| Crystal | Space group | Theory | Remark | Bulk modulus divided by modulus of rigidity | Longitudinal speed of sound [km s⁻¹] | S-wave velocity V$_{S}$ [km s⁻¹] | Average speed of sound [km s⁻¹] | θ$_{D}$ [K] | Minimum lattice thermal conductivity κ$_{min}$ [W m⁻¹ K⁻¹] |
|---|---|---|---|---|---|---|---|---|---|
| TiW$_{2}$Si$_{6}$ | C222, #21 | r2SCAN | metallic, and in good metals electrons carry most of the heat | 1.27 | 7.27 | 4.51 | 4.97 | 621 | 1.6 |
| La$_{3}$In$_{2}$Ga$_{3}$O$_{12}$ | Ia$\bar{3}$d, #230 | r2SCAN | - | 2.29 | 6.08 | 3.19 | 3.57 | 445 | 1.2 |
| Sc$_{4}$Rh$_{2}$PtAu | R$\bar{3}$m, #166 | r2SCAN | metallic, and in good metals electrons carry most of the heat | 3.48 | 4.58 | 2.09 | 2.36 | 270 | 0.72 |
| MgInF$_{5}$ | C2/c, #15 | r2SCAN | - | 2.25 | 5.94 | 3.14 | 3.51 | 443 | 1.2 |
| Ca$_{2}$RuH$_{6}$ | Fm$\bar{3}$m, #225 | r2SCAN | - | 1.36 | 6.01 | 3.66 | 4.04 | 553 | 1.6 |
| ScPd$_{2}$In$_{4}$ | P4/mmm, #123 | r2SCAN | metallic, and in good metals electrons carry most of the heat | 2.32 | 4.21 | 2.20 | 2.47 | 269 | 0.64 |
| NbCoB | P$\bar{6}$2m, #189 | r2SCAN | metallic, and in good metals electrons carry most of the heat | 1.60 | 7.69 | 4.49 | 4.98 | 667 | 1.9 |
| ZnNiP$_{2}$O$_{7}$ | P$\bar{1}$, #2 | r2SCAN+U | - | 2.27 | 6.76 | 3.56 | 3.99 | 536 | 1.6 |